| compound | system | theory | remark | result |
|---|---|---|---|---|
| zircon-type ZrSiO₄ | migration of the Cl_{O}–Vac_{O} pair, path: the lowest for long-range travel, charge +3 | hybrid DFT (HSE06) | not checked against measurements | lowest principal value of the saddle's elastic dipole less the ground state's orientation average (positive if it expands the crystal) -8.6 eV; middle principal value of the saddle's elastic dipole less the ground state's orientation average (positive if it expands the crystal) 9.5 eV; highest principal value of the saddle's elastic dipole less the ground state's orientation average (positive if it expands the crystal) 17.7 eV |
| elementary step PF₂* → PF* + F* at the Al/Co-terminated (110) surface of CoAl | - | rev-vdW-DF2 | not checked against measurements | reaction energy (each species adsorbed separately) 0.04 eV |